Simulation summary

Compound & Case & Method & Remark & BE(Ge 3d5/2) relative to E$_{vac}$ of the surface prior to adsorption (single-line experimental calibration) [eV] & Germanium 3d5/2 core-electron binding energy shift (ΔCEBE) from the same level in the substrate [eV] & Ge 3d5/2 core-level shift excluding final-state screening, relative to the same line of the substrate [eV] & Final-state relaxation term in BE(Ge 3d5/2) − BE(substrate Ge 3d5/2) [eV] \\
\hline
clean (100) surface of germanium with p(2×2) ordering of buckled dimers & surface Ge atom (bonded to 3 Ge, and to N of the adsorbate; 0.5 Å below the adsorbate-free surface's top heavy atom) beside intact adsorbed trisilylamine, adsorbate coverage of 0.78 per nm² & r2SCAN ΔSCF on r2SCAN+rVV10 geometries & its lab check passed, but had no case like this; a 3p hole stands in for the 3d one; at best metastable, as a reacted form is lower & 34.26 & 0.46 & 0.36 & 0.10 \\